DFT results

RPBE ΔSCF on r²SCAN+rVV10 geometries gives a surface Cu atom (bonded to H and 8 Cu, and to Si of the adsorbate; 0.1 Å above the adsorbate-free surface's top heavy atom) beside reacted SiH2I2 (split into SiH2 (on Cu) and 2 × I (on Cu)) on Cu(100) (clean surface) (adsorbed at an areal density of 0.99/nm²) (remark: its lab check passed, but had no case like this; other products may be lower) a Cu 2p3/2 core-level binding energy relative to E$_F$ (calibrated against one experimental peak) of 933.08 eV and a copper 2p3/2 core-electron binding energy shift (ΔCEBE) from the same level in the substrate of 0.27 eV.